Within r²SCAN, Sn4Si3 [R3m] (-1% biaxial strain in the (0001) plane) is found to have a cell volume per atom of 27.9 Å^3/atom.

Within r2SCAN+D3(BJ), orthorhombic C2Cl4N3P [Cmcm, No. 63] is found to have a cell volume per atom of 19.3 Å^3/atom.